Simulation summary

crystal	functional	remark	thermochemical onset at 0 K [eV]
the gas-phase dissociative ionization e⁻ + TaEtCl4 → TaEtCl3⁺ (rearranged) + Cl + 2 e⁻	r²SCAN-D4//ωB97X-D3(BJ)	not checked against measurements	10.52